First-principles data

According to PBEsol, the (110) facet of tetragonal YScInN3 [I4mm] (thickness t = 7.0 Å) has an electron affinity of 2.88 eV.
According to PBE, the (11-20) facet of trigonal ordered Mg0.5Zn0.5O [P3m1] (thickness t = 8.2 Å) has an electron affinity of 3.71 eV.
At the WC level, the (100) facet of orthorhombic ordered AlP0.5As0.5 [Pmn21] (thickness t = 7.9 Å) shows an electron affinity of 4.33 eV.
According to r2SCAN, the (010) facet of orthorhombic TiSiO4 [Cmmm] (thickness t = 12.6 Å) has an electron affinity of 6.48 eV.
At the HSE06 level, a Si_B center in a sheet of BSb (1-in-16 replacement) shows an electron affinity of 4.43 eV.
At the PBE+D3(BJ) level, a two-dimensional (2D) nanosheet of monoclinic Sn2PtS2Se4 [Cm] (1-layer) shows an electron affinity of 4.69 eV.
According to PBE+D3(BJ), a two-dimensional (2D) nanosheet of monoclinic BiSbSeTe2 [P2/m] (number of layers: 2) has an electron affinity of 4.47 eV.
According to PBEsol, the (110) facet of zircon-type ZrSiO4 (thickness t = 7.0 Å) has an electron affinity of 3.58 eV.
According to PBE+D3(BJ), the (100) facet of tetragonal Ag2InAlSe4 [I-4] (thickness t = 9.0 Å) has an electron affinity of 5.10 eV.
According to HSE06@PBE, the (100) facet of tetragonal RbGaF4 [I-4m2] (thickness t = 3.7 Å) has an electron affinity of 2.66 eV.
At the r2SCAN+D3(BJ) level, the (11-20) facet of rhombohedral CdZnSSe [R3m] (thickness t = 12.0 Å) shows an electron affinity of 3.99 eV.
At the PBE+D3(BJ) level, a two-dimensional (2D) nanosheet of orthorhombic SnO [Pmn21] (number of layers: 2) shows an electron affinity of 3.12 eV. In experiments on SnO (P4/nmm), the electron affinity is 3.8 eV (printed film about 4 nm thick, UPS).
At the LAK level, a two-dimensional (2D) nanosheet of ordered Bi2S1.5Te1.5 shows an electron affinity of 4.78 eV.
At the HSE06@PBE level, a two-dimensional (2D) nanosheet of YOCl shows an electron affinity of 1.73 eV.
According to LAK, a two-dimensional (2D) nanosheet of BiSbTe3 has an electron affinity of 4.14 eV.
At the HSE06 level, the (11-20) surface of GaAlNP [P3m1] (5.3 Å film) shows an electron affinity of 3.97 eV.
According to rSCAN, the (11-20) facet of trigonal ordered In0.5Al0.5Sb [P3m1] (thickness t = 4.5 Å) has an electron affinity of 3.78 eV.
At the LDA level, the (11-20) facet of rhombohedral In2CS [R3m] (thickness t = 7.7 Å) shows an electron affinity of 4.68 eV.
At the r2SCAN+rVV10 level, a two-dimensional (2D) nanosheet of hexagonal GaS [P-6m2] (number of layers: 4) shows an electron affinity of 3.91 eV.
At the PBE level, the (11-20) facet of trigonal Sn4C3Ge [P3m1] (thickness t = 9.4 Å) shows an electron affinity of 4.42 eV.
At the PBEsol level, the (11-20) facet of wurtzite AlP (thickness t = 11.6 Å) shows an electron affinity of 4.05 eV.
At the PBE0@PBE level, the (110) facet of zinc blende CdS (thickness t = 18.8 Å) shows an electron affinity of 4.16 eV. In experiments on CdS (P63mc), the electron affinity is 4.5 eV.
At the PBE+D3 level, the (010) facet of orthorhombic ordered Sn0.5Si0.5O2 [Cmmm] (thickness t = 9.7 Å) shows an electron affinity of 6.04 eV.
At the WC level, the (11-20) facet of wurtzite AlSb (thickness t = 8.7 Å) shows an electron affinity of 3.66 eV. Experiment gives AlSb (F-43m) an electron affinity of 3.64 eV.